Simulation summary

Calculations on the neutral nitrogen interstitial in InPdTi (P6_3/mmc, No. 194) (36-atom cell, μi = μi(pure element)) with PBEsol yield a formation energy of 0.10 eV. With r2SCAN, we obtain for a neutral vacancy on the arsenic sublattice (4-fold site) in Ag4Ba2SbAs3 (P-4m2, No. 115) (30-atom cell, μi = μi(pure element)) a formation energy of 0.25 eV. Calculations on a neutral silicon antisite on the platinum site in PtCoSi (F-43m, No. 216) (24-atom cell, μi = μi(pure element)) with PBEsol yield a formation energy of 1.18 eV. With r2SCAN, we obtain for a neutral aluminum antisite on the ruthenium site (site 2 of 2) in Al6Ni2CoRu3 (I4/mmm, No. 139) (24-atom cell, μi = μi(pure element)) a formation energy of 2.17 eV. With SOGGA, we obtain for a neutral vacancy on the aluminum sublattice (next to 3 As and 1 Sb) in AlGaAsSb (P3m1, No. 156) (36-atom cell, μi = μi(pure element)) a formation energy of 2.56 eV. With r2SCAN, we obtain for a neutral Te vacancy (next to 3 Ca and 3 Sr) in Sr2Ca3LaTe6 (C2/m) (36-atom cell, from the pure elements) a formation energy of 4.59 eV. Calculations on a neutral vacancy on the selenium sublattice in AlCuSe2 (P4_2/m, No. 84) (32-atom cell, μi = μi(pure element)) with HSE06 (remark: doubtful: it includes the strain energy of another functional's geometry) yield a formation energy of 2.65 eV. Calculations on a neutral vacancy on the calcium sublattice in Pd2Sc2Ca (P4/mbm, No. 127) (30-atom cell, μi = μi(pure element)) with r2SCAN+SOC (remark: doubtful: it includes the strain energy of another functional's geometry) yield a formation energy of 0.98 eV.